DFT results

With PBE, we obtain for MgLa2TiO6 (R-3) a computed band gap of 3.2 eV.
Calculations on cubic zinc sulfide with HSE06@PBE yield a computed band gap of 3.4 eV. In experiments on ZnS (F-43m), the band gap is 3.7 eV (sphalerite, 0 K).
Calculations on Ga4Al2P5As (Cm) (+2% biaxial strain in the (001) plane) with HSE06@PBE yield a computed band gap of 1.9 eV.
Calculations on Pd3PtGe2Sn2 (Pm, #6) with r2SCAN yield a computed band gap of 0.0 eV.